Computed values

With PBEsol, we obtain for triclinic SnTlAgClF₅ (P1, no. 1) a polycrystalline shear wave velocity of 1.033 km s⁻¹ and an elastic Debye temperature θD of 126.1 K. In experiments on MgSe (zinc blende, F-43m), the band gap is 4.05 eV (300 K). Calculations on wurtzite MgSe (P63mc) with WC yield a calculated band-gap energy of 2.52 eV. With HSE06, we obtain for tetragonal ScY₂MgC (P4/mmm, no. 123) an atomic volume of 23.0 Å³/atom. With PBEsol, we obtain for tetragonal AlZnPdRh (P4mm, no. 99) (P = 6 GPa) an atomic volume of 13.1 Å³/atom.